Simulation summary

The band of the symmetric Ga-O stretch of OH bonded to Ga (mixed with the Ga-O stretch of O bonded to Ga and Si; one mode per cell) at the reacting site before the step Ga-O-H* + HfCl4 → Ga-O-HfCl3* + HCl (earlier: GaMe3 binds at O-H and loses Me as CH4, then H2O replaces the grafted group's Me with OH, releasing CH4 (twice)) on α-cristobalite SiO2(101) with 4.9 single silanols per nm² (1.6 nm² cell) was studied in PBEsol (remark: not checked against measurements; another conformer than in r2SCAN+rVV10; less sure, as it couples to atoms that were held; rough, from few k-points), where its IIR per cell (in-plane, x + y) equals 78 km/mol.